Within r2SCAN+rVV10 with HSE06 band edges, F-43m InSb(111)A on P-3m1 PtS2(0001) is found to have a valence band discontinuity ΔE$_{v}$ (positive if higher in InSb) of 0.914 eV and a conduction band discontinuity ΔE$_{c}$ (positive if higher in InSb) of -0.197 eV.

Within r2SCAN+rVV10 with HSE06 band edges, orthorhombic GeSe(001) on top of monoclinic Ba$_{2}$TiO$_{4}$(10$\bar{1}$) is found to have a valence band discontinuity ΔE$_{v}$ (positive if higher in GeSe) of 2.83 eV and a conduction band discontinuity ΔE$_{c}$ (positive if higher in GeSe) of -1.60 eV.

Within r2SCAN+rVV10 with HSE06 band edges, B1 KF(100) on top of thortveitite-type In$_{2}$Si$_{2}$O$_{7}$(110) is found to have a valence band discontinuity ΔE$_{v}$ (positive if higher in KF) of -1.81 eV and a conduction band discontinuity ΔE$_{c}$ (positive if higher in KF) of 1.81 eV.

Fm-3m SnTe(100) on P42/mnm SnO2(100) was studied in r2SCAN+rVV10 with HSE06 band edges, where its valence band discontinuity ΔE$_{v}$ (positive if higher in SnTe) equals 3.62 eV and its conduction band discontinuity ΔE$_{c}$ (positive if higher in SnTe) equals 1.02 eV.

hexagonal BN(0001) on top of cubic CrN(100) was studied in r2SCAN+rVV10 with HSE06 band edges, where its valence band discontinuity ΔE$_{v}$ (positive if higher in BN) equals -2.26 eV and its conduction band discontinuity ΔE$_{c}$ (positive if higher in BN) equals 1.64 eV.

Within r2SCAN+rVV10 with HSE06 band edges, orthorhombic PdF$_{4}$(110) on top of hexagonal MoSe$_{2}$(0001) is found to have a valence band discontinuity ΔE$_{v}$ (positive if higher in PdF$_{4}$) of -1.87 eV and a conduction band discontinuity ΔE$_{c}$ (positive if higher in PdF$_{4}$) of -0.312 eV.

cubic BeSe(110) on top of tetragonal HgCdTe$_{2}$(112) [zincblende (110)] was studied in r2SCAN+rVV10 with HSE06 band edges, where its valence band discontinuity ΔE$_{v}$ (positive if higher in BeSe) equals -1.00 eV and its conduction band discontinuity ΔE$_{c}$ (positive if higher in BeSe) equals 1.90 eV.

monoclinic As$_{2}$Te$_{3}$(100) on top of hexagonal CdS(10$\bar{1}$0) was studied in r2SCAN+rVV10 with HSE06 band edges, where its valence band discontinuity ΔE$_{v}$ (positive if higher in As$_{2}$Te$_{3}$) equals 1.53 eV and its conduction band discontinuity ΔE$_{c}$ (positive if higher in As$_{2}$Te$_{3}$) equals 0.00363 eV.

Within r2SCAN+rVV10 with HSE06 band edges, cubic Cu$_{3}$TaSe$_{4}$(110) on top of orthorhombic LaScO$_{3}$(100) is found to have a valence band discontinuity ΔE$_{v}$ (positive if higher in Cu$_{3}$TaSe$_{4}$) of 1.85 eV and a conduction band discontinuity ΔE$_{c}$ (positive if higher in Cu$_{3}$TaSe$_{4}$) of -1.59 eV.

Cmcm CaPtO3(110) on F-43m VFeSb(110) was studied in r2SCAN+rVV10 with HSE06 band edges, where its valence band discontinuity ΔE$_{v}$ (positive if higher in CaPtO$_{3}$) equals -0.447 eV and its conduction band discontinuity ΔE$_{c}$ (positive if higher in CaPtO$_{3}$) equals 1.22 eV.

R-3m Bi2Te3(0001) on Fm-3m BaO(100) was studied in r2SCAN+rVV10 with HSE06 band edges, where its valence band discontinuity ΔE$_{v}$ (positive if higher in Bi$_{2}$Te$_{3}$) equals -0.0342 eV and its conduction band discontinuity ΔE$_{c}$ (positive if higher in Bi$_{2}$Te$_{3}$) equals -3.00 eV.

rhombohedral barium hexafluorostannate (11$\bar{2}$0)/tetragonal copper gallium sulfide (101) was studied in r2SCAN+rVV10 with HSE06 band edges, where its valence band discontinuity ΔE$_{v}$ (positive if higher in BaSnF$_{6}$) equals -5.25 eV and its conduction band discontinuity ΔE$_{c}$ (positive if higher in BaSnF$_{6}$) equals 0.320 eV.

Within r2SCAN+rVV10 with HSE06 band edges, m-LaVO$_{4}$(010) on top of cubic Ge(110) is found to have a valence band discontinuity ΔE$_{v}$ (positive if higher in LaVO$_{4}$) of -4.63 eV and a conduction band discontinuity ΔE$_{c}$ (positive if higher in LaVO$_{4}$) of -0.180 eV.

cubic KBr(100) on top of hexagonal CdS(10$\bar{1}$0) was studied in r2SCAN+rVV10 with HSE06 band edges, where its valence band discontinuity ΔE$_{v}$ (positive if higher in KBr) equals -1.29 eV and its conduction band discontinuity ΔE$_{c}$ (positive if higher in KBr) equals 2.04 eV.

orthorhombic BaMgF$_{4}$(010) on top of cubic Ge(100), fit 2 was studied in r2SCAN+rVV10 with HSE06 band edges, where its valence band discontinuity ΔE$_{v}$ (positive if higher in BaMgF$_{4}$) equals -6.43 eV and its conduction band discontinuity ΔE$_{c}$ (positive if higher in BaMgF$_{4}$) equals 2.36 eV.

Within r2SCAN+rVV10 with HSE06 band edges, tetragonal ZnGa$_{2}$Te$_{4}$(001) on top of tetragonal AgGaSe$_{2}$(101) is found to have a valence band discontinuity ΔE$_{v}$ (positive if higher in ZnGa$_{2}$Te$_{4}$) of 0.329 eV and a conduction band discontinuity ΔE$_{c}$ (positive if higher in ZnGa$_{2}$Te$_{4}$) of 0.479 eV.

Within r2SCAN+rVV10 with HSE06 band edges, orthorhombic Cs$_{2}$Se$_{3}$(010) on top of cubic InP(100) is found to have a valence band discontinuity ΔE$_{v}$ (positive if higher in Cs$_{2}$Se$_{3}$) of -1.04 eV and a conduction band discontinuity ΔE$_{c}$ (positive if higher in Cs$_{2}$Se$_{3}$) of -0.780 eV.

Within r2SCAN+rVV10 with HSE06 band edges, cubic NaCl(100) on top of yellow TlI(111) is found to have a valence band discontinuity ΔE$_{v}$ (positive if higher in NaCl) of -2.03 eV and a conduction band discontinuity ΔE$_{c}$ (positive if higher in NaCl) of 2.41 eV.

Within r2SCAN+rVV10 with HSE06 band edges, cubic LaAlO$_{3}$(100) on top of tetragonal BiOF(001) is found to have a valence band discontinuity ΔE$_{v}$ (positive if higher in LaAlO$_{3}$) of 0.850 eV and a conduction band discontinuity ΔE$_{c}$ (positive if higher in LaAlO$_{3}$) of 1.52 eV.

Within r2SCAN+rVV10 with HSE06 band edges, tetragonal Ba$_{2}$PbO$_{4}$(110) on top of tetragonal CuInSe$_{2}$(103) is found to have a valence band discontinuity ΔE$_{v}$ (positive if higher in Ba$_{2}$PbO$_{4}$) of -0.931 eV and a conduction band discontinuity ΔE$_{c}$ (positive if higher in Ba$_{2}$PbO$_{4}$) of 0.737 eV.

Within r2SCAN+rVV10 with HSE06 band edges, NaCl-type KH(100) on top of cubic Si(100) is found to have a valence band discontinuity ΔE$_{v}$ (positive if higher in KH) of -3.61 eV and a conduction band discontinuity ΔE$_{c}$ (positive if higher in KH) of -0.222 eV.

Within r2SCAN+rVV10 with HSE06 band edges, cubic InP(111)B on top of hexagonal Na$_{3}$As(0001) is found to have a valence band discontinuity ΔE$_{v}$ (positive if higher in InP) of -0.0641 eV and a conduction band discontinuity ΔE$_{c}$ (positive if higher in InP) of 0.601 eV.

cubic SrO(100) on top of cubic BAs(110) was studied in r2SCAN+rVV10 with HSE06 band edges, where its valence band discontinuity ΔE$_{v}$ (positive if higher in SrO) equals -0.319 eV and its conduction band discontinuity ΔE$_{c}$ (positive if higher in SrO) equals 2.70 eV.

P63mc InN(11-20) on Pm-3m RbMnF3(100) was studied in r2SCAN+rVV10 with HSE06 band edges, where its valence band discontinuity ΔE$_{v}$ (positive if higher in InN) equals 1.03 eV and its conduction band discontinuity ΔE$_{c}$ (positive if higher in InN) equals -3.77 eV.